| formula | functional | remark | reaction energy of formation from gaseous CH4 and gaseous H2 [eV] |
|---|---|---|---|
| CCHCHCHC adsorbate on Mo5Si3(110), Si-terminated | optB88-vdW//rev-vdW-DF2 | the same calculation in rev-vdW-DF2 missed its lab check | 5.68 |